{"compound": "hydroxylated α-Al2O3 (0001) facet with bridge-bonded OH at a surface concentration of 15.3/nm²", "system": "C atom (in a molecule with no bond to the surface; bonded to 3 H and Al; one of 3 alike) of intact adsorbed Al2Me6, coverage 0.73 per nm²", "method": "r2SCAN on r2SCAN+rVV10 geometries", "remark": "partly dissociated, with a bond stretched by over 18%", "ground-state Bader charge of C [e]": -0.68, "QTAIM charge of C in the presence of the core hole, including the hole's charge [e]": -1.34, "core-hole-induced increase in the adsorbate's Bader electron count (overestimates CT)": 0.07, "range (max − min) of C 1s shifts over like atoms in the initial-state approximation [eV]": 0.39}